DFT results

- Pb3Sn2Se5 in R-3m, (11-20) surface, 4.3 Å film: HSE12 electron affinity 3.09 eV
- tetragonal F6 Li2 Pt1 in P42/mnm, neutral platinum vacancy defect, cell size N_atoms = 36: r2SCAN+rVV10 net spin moment of the cell 4 μB, largest spin moment on one atom 0.498 μB
- monoclinic Bi1 Cs1 O2 in C2/c, neutral bismuth vacancy defect, cell size N_atoms = 32: HISS calculated widest gap near the Fermi level 1.917 eV, calculated gap between filled and empty levels 1.917 eV, net spin moment of the cell 1 μB, largest spin moment on one atom 0.356 μB
- triclinic Ba1 Cd1 Pb1 Sr1 Te4 in P-1: DFT (LDA) (remark: doubtful) mean electron mass 0.21 electron masses
- Mg2Ga2Al3 in C2/m, (100) surface, 9.5 Å film: mBEEF work function 4.18 eV
- Ni23AsSi8 in P4/mmm: PBEsol+DMFT largest lasting moment of a d shell in the paramagnet 0.078 μB, largest instantaneous moment of a d shell 1.009 μB
- tetragonal Ag1 Cu1 (101) in P4/nmm, 8.3 Å thick: hybrid DFT (HSE06) calculated band gap 0.00 eV
- orthorhombic Eu1 Hg1 S4 Sn1 in Ama2, neutral europium vacancy defect, 28-atom cell, chemical potentials of the pure elements: DFT (PBEsol) defect formation energy 5.40 eV